First-principles data

Task: estimate the ωB97M-V//ωB97X-D3(BJ) result for the (CH3)2CHNC(CH3)2 + H⁻ channel of DEA to gaseous NiPr2 (parent molecule: diisopropylaminyl radical) (remark: not checked against measurements).
Answer: thermochemical threshold energy at 0 K 0.43 eV

Task: estimate the r²SCAN result for N on O's site in amorphous InGaZnO4 (cooled at 3 K/ps) (charge 0, with N bonded to Ga at 1.88 Å, Zn at 1.90 Å, In at 2.10 Å) (remark: a learned potential made the glass).
Answer: Bader charge of that N -1.13 e

Task: estimate the ωB97M-V/C-PCM//B3LYP-D4 result for the aqueous cleavage of the Al-O bond of [Al(OH)3-OSi(OH)3]⁻ (a cluster model of a silicate of Al) by HF with H3O⁺ (3 further explicit waters, etchant at 1 mol/L, its parts already together, a path on which the metal first binds the new group) (remark: this method missed its lab check; in ωB97M-V/SMD it lies below a neighboring minimum, so is no barrier from that side; includes the metal's uptake of water; the metal may hold too few waters; forms with a further bridge, which can be much lower, were left out).
Answer: Gibbs energy of the second transition state relative to the separated reactants (H transfer, 25 °C) -72.0 kJ/mol

Task: estimate the GGA-PBEsol result for interstitial O in a heterostructure of monoclinic HfO2(001) between TaC(001) electrodes (2.1 Å from the electrode's outer plane at interface 2, 7.5×10¹³ per cm²) (remark: one site in one model; not checked against measurements).
Answer: formation energy at the electrode's Fermi level (against O2 molecules) -4.57 eV

Task: estimate the PBE0-D3(BJ) result for the gas-phase reaction Li(OiPr) → Li(OH) + propene (remark: not checked against measurements).
Answer: activation enthalpy at 298 K (one step) 235.0 kJ/mol and activation entropy at 298 K and 1 bar (one step) 1 J/(mol K)

Task: estimate the PBE0-D3(BJ)/SMD//B3LYP-D4 result for the aqueous cleavage of the Si-O bond of Si(OH)2-O in the ring Si(OH)2O(SiH2O)4 (a cluster model of SiO2) by HF with H3O⁺ (3 further explicit waters, etchant at 1 mol/L, its parts already together, associative path) (remark: this method missed its lab check; the change with temperature is unreliable).
Answer: log10 of the Eyring rate per bond in s⁻¹ (80 °C, 1 mol/L of preassociated etchant) 1.3

Task: estimate the r²SCAN result for a Si dangling bond (backed by three Si, a centre of the Pb family) near the interface of SiO2/Si(111) interface (1.1 Å into the Si from interface 1) (remark: one site in one model; the same calculation in HSE06 failed its lab check).
Answer: effective correlation energy U (charge 0) 0.91 eV

Q: What does r2SCAN+rVV10//rev-vdW-DF2 give for *HCHO → *HCO + *H over Ir(111) (remark: the same calculation in rev-vdW-DF2 missed its lab check; the saddle is mainly another motion than the bond's breaking)?
A: The activation barrier from the adsorbed reactant is 0.21 eV and the energy of the transition state relative to the gas-phase reactant is -1.12 eV.